DFT results

rVV10 run on Kr (Fm-3m) finished: isotropic Poisson ratio (VRH) = 0.285
r²SCAN run on Mg3BN3 (P4/mmm), (001) plane strained biaxially by +1% finished: median of the optical transition energies = 7.711 eV, strain energy = 1.764 meV/atom, average in-plane stress (σ_xx + σ_yy)/2 (tensile > 0) = 2.836 GPa
r2SCAN+D3(BJ) run on Mo4Se6TeS (P1) finished: formation enthalpy = -0.61 eV/atom
RPA@r2SCAN run on NbAl6 (C2/m) (remark: doubtful: it includes the strain energy of another functional's geometry) finished: formation enthalpy = -0.11 eV/atom
GGA-PBEsol run on Ba3SrFe2O6 (C2) finished: formation enthalpy = -2.23 eV/atom
PET-OMat-S (machine-learned potential) run on Ca2MnS3 (C2/m), 6 GPa finished: V/N = 19.6 A^3/atom
rev-vdW-DF2 run on Li2TeCl6 (P-31m), P-31m ordered phase, 33% dissimilar pairs finished: energy per atom referenced to the P-31m-ordered phase with 67% unlike pairs = 333.9 meV/atom
LDA run on HfNb3Mo2Ge4 (Amm2) finished: electronic DOS in a window of about ±0.2 eV centered on the Fermi energy = 0.601 states/eV per atom
SevenNet-l3i5+D3(BJ) (machine-learned potential) run on Li2ZnGeS4 (Ama2) finished: G_H = 18.23 GPa, Hill Young's modulus E_H = 48.82 GPa, highest Γ-point phonon frequency of the simulation cell = 464.3 cm⁻¹, energy relative to the ordered I-4 structure = 12.14 meV/atom, isotropic Poisson ratio (VRH) = 0.339, aggregate compressional wave velocity V_P = 4.996 km/s
r²SCAN run on MnIr3Ga4 (Im-3m) (remark: not the ground state) finished: magnetic moment = 0.35 μ_B/atom
PET-OMat-S (machine-learned potential) run on MnCo2Al4 (R-3m) finished: V/N = 13.5 A^3/atom
GLLB-SC run on Ba2N6IBr (Pm) finished: theoretical bandgap energy = 5.69 eV
r2SCAN+D3(BJ) run on WZrS4 (Cmm2) finished: formation enthalpy = -1.19 eV/atom
HSE run on LaLuAl2O6 (P-3m1), at 15 GPa finished: theoretical bandgap energy = 5.46 eV
RPA@r2SCAN run on Ti2Si (I4/mcm) finished: formation enthalpy = -0.65 eV/atom
r²SCAN run on Ag2MgZrSeS3 (Pm) (remark: without LO-TO splitting) finished: maximum zone-center phonon frequency (no LO-TO splitting) = 385 cm⁻¹